Q: What does hybrid DFT (HSE06) give for MgLaB$_{3}$O$_{7}$ (Cmme)?
A: The computed direct gap E$_{g}$^dir is 6.10 eV and the computed band gap in the presence of spin-orbit coupling is 6.09 eV.

Task: estimate the DFT (r2SCAN) result for ZnAuCu (I4mm).
Answer: magnitude of e²qQ/h at the Zn site 1.52 MHz and highest nuclear quadrupole resonance frequency of zinc 0.455 MHz

Q: What does r2SCAN+rVV10 give for SnCs$_{2}$Br$_{2}$Cl$_{2}$ (I4/mmm)?
A: The V$_{zz}$ at the Br nucleus is 10.7 ×10²¹ V/m², the quadrupole asymmetry parameter for bromine is 0.00, the magnitude of e²qQ/h at the Br site is 80.0 MHz, the highest nuclear quadrupole resonance frequency of bromine is 40.0 MHz, the V$_{zz}$ at the Cl nucleus is 9.61 ×10²¹ V/m² and the quadrupole asymmetry parameter for chlorine is 0.14.

Task: estimate the r2SCAN+U result for HP-V$_{2}$O$_{9}$P$_{2}$.
Answer: m*$_{h}$,a 11 m_0 and hole mass along the b-axis 46 m_0

Task: estimate the r2SCAN+rVV10 result for AgMgZn2Se4 (I-42m).
Answer: enthalpy of formation -0.7 eV per atom

Q: What does r2SCAN shifted to the HSE06 gap give for Li2ZnPdF8 (Cmmm)?
A: The E$_{onset}$ (direct absorption, α = 1/μm) is 3.65 eV, the computed absorption onset relative to the band gap is 0.22 eV, the E$_{onset}$ (direct absorption, α = 10/μm) is 4.63 eV, the optical absorption coefficient for vertical transitions at a wavelength of 589 nm is 0.00 per μm and the photovoltaic efficiency limit of a 0.5 μm film from direct optical transitions is 0.4 %.

Q: What does r2SCAN+rVV10 give for Ba2LaYSe4 (P2/m)?
A: The real dielectric function ε$_{1}$(633 nm) is 0.88 and the ε$_{2}$ at 633 nm is 1.6.

Q: What does DFT (r2SCAN) give for Ga$_{2}$ZnLa (Pnma)?
A: The smallest gallium–gallium separation d$_{min}$ is 2.45 Å, the d$_{NN}$(Zn–Ga) is 2.56 Å and the d$_{NN}$(La–Ga) is 3.14 Å.

Q: What does r2SCAN+U give for RhMnLi$_{3}$O$_{6}$ (C2)?
A: The hole effective mass at 8 degrees from the direction perpendicular to the bc plane is 3.2 m_0, the hole mass along the b-axis is 3.4 m_0 and the effective hole mass along a direction tilted 8° from the c axis is 5.5 m_0.

Task: estimate the r2SCAN+rVV10 result for Cd$_{4}$CoPo$_{5}$ (I-4).
Answer: in-plane (ab) hole effective mass 1.5 m_0 and hole effective mass along the c axis 0.80 m_0

Q: What does r2SCAN+U+rVV10 give for NiLiCs$_{2}$Cl$_{6}$ (P-3m1)?
A: The V$_{zz}$ at the Cl nucleus is 16.8 ×10²¹ V/m², the quadrupole asymmetry parameter for chlorine is 0.13, the magnitude of e²qQ/h at the Cl site is 33.2 MHz and the highest nuclear quadrupole resonance frequency of chlorine is 16.7 MHz.

Q: What does r2SCAN+U+rVV10 give for NH$_{4}$CoPO$_{4}$·H$_{2}$O (Pmn2$_{1}$)?
A: The valence-band density-of-states effective mass is 4.9 m_0, the effective density of states for holes at T = 300 K is 2.7e+20 per cm³ and the spacing between the uppermost valence band and the next one of like spin is 0.48 eV.

Task: estimate the DFT (r2SCAN) result for Nb$_{4}$Ag$_{2}$O$_{11}$ (R3c).
Answer: band gap pressure coefficient -20.4 meV/GPa, computed band gap volume deformation potential 3.15 eV, computed change in the smallest direct energy gap per unit volumetric strain 3.31 eV and bulk modulus −V(∂P/∂V) 154 GPa

Task: estimate the DFT (r2SCAN) result for Sc$_{3}$SiC (Cmcm).
Answer: maximum ρλ over the transport axes 62.3 ×10⁻¹⁶ Ω m² and charge-current spin polarization P$_{j}$ 60 %

Q: What does r2SCAN + spin-orbit coupling give for CrMn5Fe2 (I4/mmm)?
A: The MAE/V is -1.70 MJ/m³, the MCA energy is -0.14 meV per magnetic atom and the total spin magnetisation (μ₀M_spin) is 1.20 T.

Task: estimate the DFT (r2SCAN) result for TlBa2O3Br (P4/nmm).
Answer: average electron effective mass 0.31 m_0

Task: estimate the r2SCAN+U+rVV10 result for CoSbO$_{2}$I (P2$_{1}$/m).
Answer: average electron effective mass 7.10 m_0

Task: estimate the DFT (r2SCAN) result for Al$_{3}$AgLa$_{2}$Ge$_{4}$ (P-4m2).
Answer: interband ε$_{2}$ at 3 eV 17 and interband ε$_{2}$ at 5 eV 6.6

Q: What does DFT (r2SCAN) give for Au$_{2}$Ag$_{5}$Ba$_{4}$ (P2/m)?
A: The computed band gap in the presence of spin-orbit coupling is 0.00 eV.

Q: What does DFT (r2SCAN) give for Al$_{4}$Ag$_{4}$Sc$_{3}$ (Immm)?
A: The stiffness coefficient c$_{44}$ is 60.6 GPa, the stiffness coefficient c$_{55}$ is 53.4 GPa and the stiffness coefficient c$_{66}$ is 57.3 GPa.

Q: What does DFT (r2SCAN) give for Pt$_{2}$NiW (Pmmm)?
A: The reflectance at 450 nm is 66 %, the reflectance at 550 nm is 63 %, the reflectance at 633 nm is 63 % and the reflectance at 650 nm is 63 %.

Task: estimate the DFT (r2SCAN) result for InCuPtZr (F-43m).
Answer: B$_{0}$ 156 GPa

Task: estimate the DFT (r2SCAN) result for CrMo$_{3}$Zr$_{2}$ (R-3m).
Answer: Drude plasma energy ħΩ_p 3.95 eV, rms band velocity at the Fermi level 4.36 ×10⁵ m/s, interconnect figure of merit ρλ 14.7 ×10⁻¹⁶ Ω m², plasma frequency along the direction where it is lowest 2.10 eV, maximum Drude plasma frequency 4.60 eV and ρλ product along the best axis 11.1 ×10⁻¹⁶ Ω m²

Q: What does DFT (r2SCAN) give for Pd$_{6}$La$_{2}$Ge$_{3}$ (P-62m)?
A: The enthalpy of formation is -0.8 eV per atom.

Task: estimate the DFT (r2SCAN) result for Al$_{3}$Ni$_{2}$Nd (P6/mmm).
Answer: absorption cross section per unit volume of a small sphere in water from 400 to 700 nm 15 μm²/μm³ and absorption cross section per unit volume of a small sphere in water from 700 to 1350 nm 8.6 μm²/μm³

Task: estimate the r2SCAN + spin-orbit coupling result for C$_{13}$H$_{9}$N$_{5}$O$_{2}$ (P-1).
Answer: energy separation of the spin-split valence bands 0.00 meV, valence-band linear Rashba/Dresselhaus spin-splitting coefficient 0.00 eV Å, spin-orbit-induced spin splitting in the conduction band 0.00 meV and k-linear conduction-band spin-splitting coefficient 0.00 eV Å

Task: estimate the r2SCAN+rVV10 result for ZrHg$_{3}$Se$_{2}$Cl$_{6}$ (P2$_{1}$/c).
Answer: hole band mass in a direction inclined at 7° to [100] 1.3 m_0, hole mass along the b-axis 4.7 m_0 and effective mass of holes at 7° to the ab-plane normal 8.5 m_0

Q: What does DFT (r2SCAN) give for CaMg2Pd (Cmcm)?
A: The reflectance at 450 nm is 55 %, the reflectance at 550 nm is 73 %, the reflectance at 633 nm is 79 % and the reflectance at 650 nm is 80 %.

Task: estimate the r2SCAN+rVV10 result for PtKCs$_{2}$O$_{2}$ (Pnnm).
Answer: computed energy band gap 0.2 eV

Q: What does DFT (r2SCAN) give for BaSrAgZn (Amm2)?
A: The Drude plasma energy ħΩ_p is 3.30 eV, the rms band velocity at the Fermi level is 4.21 ×10⁵ m/s, the interconnect figure of merit ρλ is 21.5 ×10⁻¹⁶ Ω m², the plasma frequency along the direction where it is lowest is 2.34 eV, the maximum Drude plasma frequency is 3.83 eV and the ρλ product along the best axis is 16.7 ×10⁻¹⁶ Ω m².

Q: What does DFT (r2SCAN) give for Hf$_{2}$CaTeO$_{8}$ (Cmmm)?
A: The V$_{zz}$ at the Ca nucleus is 5.56 ×10²¹ V/m², the quadrupole asymmetry parameter for calcium is 0.40, the magnitude of e²qQ/h at the Ca site is 5.48 MHz, the highest nuclear quadrupole resonance frequency of calcium is 1.16 MHz, the V$_{zz}$ at the Hf nucleus is 17.6 ×10²¹ V/m² and the quadrupole asymmetry parameter for hafnium is 0.28.

Q: What does DFT (r2SCAN) give for Sc$_{2}$SiS (Cmcm)?
A: The DOS at the Fermi level is 0.44 per eV per atom.